Calculated properties

1. AlF2I + HI → AlFI2 + HF protolysis transition state in the gas phase, reaction path with 2S+1 = 1: ωB97X-D3(BJ) magnitude of ν_imag 784 cm-1, sum of Hirshfeld charges on the atoms of the first reactant -0.16 e
2. MoI4 + SiH2Cl2 → Mo(SiHCl2)I3 + HI silylation transition state in the gas phase, on the triplet potential energy surface: ωB97X-V magnitude of ν_imag 212 cm-1, d(Mo–H) of the additional bond between the reactants 1.86 Å, Mayer bond order for the additional inter-reactant Mo-H bond 0.31, sum of Hirshfeld charges on the atoms of the first reactant 0.03 e, excess of spin-up over spin-down electrons on the first reactant's atoms 2.00
3. gas-phase Rh(CH2CHCH2)(CO)2 + SiHCl3 → RhH(CH2CHCH2)(SiCl3)(CO)2 oxidative addition transition state, reaction path with 2S+1 = 1: ωB97X-D3(BJ) magnitude of ν_imag 54 cm-1, sum of Hirshfeld charges on the atoms of the first reactant 0.06 e
4. the transition state of the gas-phase protolysis Ti(CH3O)2I2 + CH3OH → Ti(CH3O)3I + HI, singlet path: ωB97X-D3(BJ) magnitude of ν_imag 636 cm-1, sum of Hirshfeld charges on the atoms of the first reactant -0.06 e
5. activated complex through which SnCl2 and SiF4 exchange ligands in the gas phase to form SnClF and SiClF3, step 2 of the 2-step singlet mechanism: ωB97X-D3(BJ) magnitude of ν_imag 101 cm-1, sum of Hirshfeld charges on the atoms of the first reactant 0.24 e
6. Ni(CH2CHCH2)2 + CH3SH → Ni(CH2CHCH2)(CH3S) + CH3CHCH2 protolysis transition state in the gas phase, reaction path with 2S+1 = 1: ωB97X-D3(BJ) magnitude of ν_imag 1087 cm-1, sum of Hirshfeld charges on the atoms of the first reactant -0.05 e
7. transition state of the gas-phase protolysis WHCp2Cl + HCl → WCp2Cl2 + H2, reaction path with 2S+1 = 1: ωB97X-D3(BJ) magnitude of ν_imag 510 cm-1, d(W–H) of the additional bond between the reactants 2.47 Å, Mayer bond order for the additional inter-reactant W-H bond 0.16, sum of Hirshfeld charges on the atoms of the first reactant 0.52 e
8. Ta(CH3)3Cl2 + CH3OH → Ta(CH3O)(CH3)2Cl2 + CH4 protolysis transition state in the gas phase, reaction path with 2S+1 = 1: ωB97X-D3(BJ) magnitude of ν_imag 1226 cm-1, d(Ta–H) of the additional bond between the reactants 2.09 Å, Mayer bond order for the additional inter-reactant Ta-H bond 0.14, sum of Hirshfeld charges on the atoms of the first reactant -0.08 e
9. transition state 1 of the Ga(OH)2(H2O)-AsH2 + OH⁻ reaction in water (Ga–As scission, cluster model of GaAs), no further explicit waters, etchant at 1 mol/L, hydrolysis; at this point: Ga-O forms and Ga-As breaks: B3LYP-D4/C-PCM magnitude of the imaginary frequency ν‡ 102 cm-1
10. transition state of the gas-phase ligand exchange Cu(dmap)2 + SiH(CH3)3 → CuH(dmap) + Si(CH3)3(OCH(CH2N(CH3)2)(CH3)), doublet path; dmap: 1-dimethylamino-2-propoxide: ωB97X-D3(BJ) magnitude of ν_imag 90 cm-1, d(Cu–Si) of the additional bond between the reactants 2.77 Å, Mayer bond order for the additional inter-reactant Cu-Si bond 0.29, sum of Hirshfeld charges on the atoms of the first reactant 0.20 e, excess of spin-up over spin-down electrons on the first reactant's atoms 0.91
11. the transition state of the gas-phase protolysis SiH(CH3)2(NH2) + NH3 → SiH(CH3)(NH2)2 + CH4, singlet path: ωB97X-D3(BJ) magnitude of ν_imag 1199 cm-1, d(Si–H) of the additional bond between the reactants 1.96 Å, Mayer bond order for the additional inter-reactant Si-H bond 0.12, sum of Hirshfeld charges on the atoms of the first reactant -0.20 e
12. transition state of the gas-phase ligand exchange TaBr5 + Al(N(CH3)2)3 → Ta(N(CH3)2)Br4 + Al(N(CH3)2)2Br, step 2 of the 2-step singlet mechanism: ωB97X-D3(BJ) magnitude of ν_imag 49 cm-1, sum of Hirshfeld charges on the atoms of the first reactant -0.03 e
13. Mo(NH2)F5 + NH3 → Mo(NH2)2F4 + HF protolysis transition state in the gas phase, reaction path with 2S+1 = 1: ωB97X-D3(BJ) magnitude of ν_imag 208 cm-1, sum of Hirshfeld charges on the atoms of the first reactant -0.08 e
14. the transition state in the aqueous cleavage of the Hf-N bond of Hf(OH)3-NH2 (a cluster model of the oxidised surface of a nitride of Hf) by acid hydrolysis with H3O⁺, 3 further explicit waters, etchant at 1 mol/L, hydrolysis; at this point: Hf-N breaks: B3LYP-D4/C-PCM magnitude of the imaginary frequency ν‡ 176 cm-1
15. transition state of the gas-phase abstraction Co(EtCp)2 + OH → Co(cyclo[C(CH2CH2)CHCHCHCH])(EtCp) + H2O, on the triplet potential energy surface: ωB97X-D3(BJ) magnitude of ν_imag 987 cm-1, sum of Hirshfeld charges on the atoms of the first reactant 0.12 e, excess of spin-up over spin-down electrons on the first reactant's atoms 1.38
16. transition state of the gas-phase silylation ScCp2Cl + SiH4 → Sc(SiH3)CpCl + CpH, reaction path with 2S+1 = 1: ωB97X-D3(BJ) magnitude of ν_imag 176 cm-1, d(Sc–H) of the additional bond between the reactants 2.07 Å, Mayer bond order for the additional inter-reactant Sc-H bond 0.13, sum of Hirshfeld charges on the atoms of the first reactant 0.15 e
17. the transition state of the gas-phase ligand exchange SiBr4 + TiCl4 → SiBr3Cl + TiBrCl3, singlet path: ωB97X-D3(BJ) magnitude of ν_imag 54 cm-1, sum of Hirshfeld charges on the atoms of the first reactant 0.00 e
18. activated complex through which RuF5 and SiH2I2 exchange ligands in the gas phase to form RuF4I and SiH2FI, quartet path, step 3 of 3: ωB97X-D3(BJ) magnitude of ν_imag 25 cm-1, sum of Hirshfeld charges on the atoms of the first reactant -0.27 e, excess of spin-up over spin-down electrons on the first reactant's atoms 2.05
19. transition state of the gas-phase reaction CoCp(CO)2 + SiH(OSiH3)3 → CoH(CO)2 + Si(OSiH3)3(cyclo[CHCHCHCHCH]), singlet path; second reactant: a molecular model of a hydride; surface modeled: silica: ωB97X-D3(BJ) (remark: spin-contaminated) magnitude of ν_imag 260 cm-1, d(Co–Si) of the additional bond between the reactants 2.83 Å, Mayer bond order for the additional inter-reactant Co-Si bond 0.23, sum of Hirshfeld charges on the atoms of the first reactant 0.34 e, magnitude of the fragment spin population of reactant 1 0.00
20. transition state of the gas-phase silylation Rh(acac)(cod) + SiHCl3 → Rh(SiCl3)(cod) + Hacac, singlet path, step 1 of 2; Hacac: acetylacetone (enol), acac: acetylacetonate, cod: 1,5-cyclooctadiene: ωB97X-D3(BJ) magnitude of ν_imag 98 cm-1, d(Rh–H) of the additional bond between the reactants 1.87 Å, Mayer bond order for the additional inter-reactant Rh-H bond 0.22, sum of Hirshfeld charges on the atoms of the first reactant 0.03 e
21. transition state of the gas-phase protolysis Al(CH3CH(CH3)O)(CH3)2 + CH3SH → Al(CH3CH(CH3)O)(CH3S)(CH3) + CH4, reaction path with 2S+1 = 1: ωB97X-D3(BJ) magnitude of ν_imag 1217 cm-1, d(Al–H) of the additional bond between the reactants 1.83 Å, Mayer bond order for the additional inter-reactant Al-H bond 0.15, sum of Hirshfeld charges on the atoms of the first reactant -0.06 e
22. transition state of the gas-phase oxidative addition Ru(acac)2(CO) + N2H4 → Ru(acac)2(NH2)2(CO), singlet path, step 2 of 2; acac: acetylacetonate: ωB97X-D3(BJ) (remark: spin-contaminated) magnitude of ν_imag 669 cm-1, sum of Hirshfeld charges on the atoms of the first reactant -0.11 e, magnitude of the fragment spin population of reactant 1 0.48
23. transition state of the gas-phase reaction MoO2(acac)2 + SiH(NH2)3 → MoH(O)2(acac) + Si(NH2)3(OC(CH3)(CHC(O)(CH3))), singlet path; second reactant: a molecular model of a hydride on nitride; surface modeled: silicon nitride; acac: acetylacetonate: ωB97X-V magnitude of ν_imag 148 cm-1, d(Mo–Si) of the additional bond between the reactants 3.12 Å, Mayer bond order for the additional inter-reactant Mo-Si bond 0.21, sum of Hirshfeld charges on the atoms of the first reactant -0.08 e
24. the transition state of the gas-phase ligand exchange Ni(CH2CHCH2)Cp + SiCl4 → NiCpCl + SiCl3CH2CHCH2, triplet path: ωB97X-D3(BJ) magnitude of ν_imag 226 cm-1, sum of Hirshfeld charges on the atoms of the first reactant 0.00 e, excess of spin-up over spin-down electrons on the first reactant's atoms 1.90